Task: estimate the a mean-field microkinetic model on r2SCAN+rVV10//rev-vdW-DF2 (worse than guessing on published processes) result for thermal ALD of Mo on Mo(110) from MoBr4, then NH3, then H2 (doses: 10 Pa for 2 s then 100 Pa for 10 s then 100 Pa for 10 s, with 5 s purges) (remark: this model missed its lab check; no growth of Mo, with solid MoN favoured; that may be false, as this functional puts deposition too far uphill).
Answer: net Mo gain per ALD cycle at a substrate temperature of 100 °C 0.00 atoms/nm², net Mo gain per ALD cycle at a substrate temperature of 200 °C 0.00 atoms/nm², net Mo gain per ALD cycle at a substrate temperature of 300 °C 0.00 atoms/nm² and net Mo gain per ALD cycle at a substrate temperature of 400 °C 0.00 atoms/nm²